According to hybrid DFT (HSE06), a V_O–2H complex near the Al2O3/Ga-terminated GaAs(001) interface (0.1 Å into the amorphous Al2O3 from interface 1, the upper cation-terminated (001) face of GaAs against Al2O3) (remark: one site in one model) has a net spin magnetic moment in charge state 0 of 0.00 μB. At the hybrid DFT (HSE06) level, a Ge dangling bond (backed by two Si and one Ge) with added OH near the interface of SiO2 on relaxed Si0.5Ge0.5(001) (0.5 angstroms inside the Si0.5Ge0.5 from interface 2) (remark: one site in one model) shows a net spin magnetic moment in charge state 0 of 0.00 μB. According to hybrid DFT (HSE06), P on Si's site with added H near the interface of Al2O3 on Si(001) (3.2 Å into the Si from interface 1, the upper (001) face of Si against Al2O3) (remark: one site in one model; the passivant doesn't stay bonded at the defect) has a net spin magnetic moment in charge state +2 of 0.00 μB. At the hybrid DFT (HSE06) level, Al on Si's site with added H near the interface of nitrided SiO2 on the polar faces of 4H-SiC (5.8 Å into the 4H-SiC from interface 1, the Si face, (0001), of 4H-SiC against nitrided SiO2) (remark: one site in one model) shows a net spin magnetic moment in charge state 0 of 0.00 μB. According to hybrid DFT (HSE06), the Sb_Si point defect near the interface of SiO2 on Si3N4 (a-SiO2 side, 1.3 Å from interface 2, local coordination 1 N + 3 O) (remark: one site in one model) has a net spin magnetic moment in charge state +1 of 0.00 μB, a d_min of the Sb atom (bond to O, q = +1) of 1.865 angstrom and an intrinsic atomic orbital (IAO) partial charge of Sb in charge state +1 of 2.28 e. At the RPBE-D3(0) on r²SCAN+rVV10 geometries level, one NO molecule on free-standing graphene with a six-atom hole (one ring) whose 6 rim atoms are replaced by O (in its physisorption well on the way in) shows a total m_spin of 1 μB. At the hybrid DFT (HSE06) level, V_O with 2 added F near the a-ZrO2/a-Al2O3 interface (d_int = 0.1 Å (in a-Al2O3, from interface #1)) (remark: one site in one model; its depth differs with its charge) shows a net spin magnetic moment in charge state +2 of 0.00 μB. According to hybrid DFT (HSE06), an O vacancy near the interface of SiO2 on relaxed Si0.25Ge0.75(001) (d = 3.1 Å from interface 1 into a-SiO2, local coordination 2 × Si) (remark: one site in one model) has a net spin magnetic moment in charge state +1 of 1 μB, a shortest distance between Si atoms on opposite sides of the vacancy, charge state +1 of 4.22 angstrom and a largest atomic Hirshfeld spin population, on Si, charge state +1 of 0.67 μB. At the hybrid DFT (HSE06) level, an O vacancy with added N near the interface of monoclinic HfO2(001) on amorphous SiO2 (0.8 Å into the monoclinic HfO2 from interface 2) (remark: one site in one model) shows a net spin magnetic moment in charge state +5 of 0.00 μB, a d_min of the N atom (bond to O, q = +5) of 1.230 angstrom and an intrinsic atomic orbital (IAO) partial charge of N in charge state +5 of 0.34 e. According to hybrid DFT (HSE06), near-interface N_O plus H in an a-Al2O3/a-InGaZnO4 stack (d_int = 2.7 Å (in a-Al2O3, from interface #1)) (remark: one site in one model; the passivant doesn't stay bonded at the defect; its depth differs with its charge) has a net spin magnetic moment in charge state +4 of 0.00 μB. According to hybrid DFT (HSE06), substitutional N on the O site near the interface of SiO2 on the polar faces of GaN (a-SiO2/GaN(000-1) N-face, interface 2, 1.2 Å into the a-SiO2, site bonded to 2 Si) (remark: one site in one model) has a net spin magnetic moment in charge state -1 of 0.00 μB, a d_min of the N atom (bond to Si, q = -1) of 1.713 angstrom and an intrinsic atomic orbital (IAO) partial charge of N in charge state -1 of -1.13 e. At the HSE06-D3(BJ) on r²SCAN+rVV10 geometries level, an isolated Cl atom on free-standing pristine single-layer 1H-MoS2 (activated complex for permeation) (remark: bonds of the sheet break open; new bonds form within the sheet) shows a total m_spin of 1 μB, a magnitude of the strongest oppositely oriented atomic moment, PAW-sphere integration of 0.57 μB, a magnitude of the largest atomic moment in its PAW sphere of 0.65 μB and a calculated band gap at Γ for a periodic sheet of 81 atoms of 0.80 eV.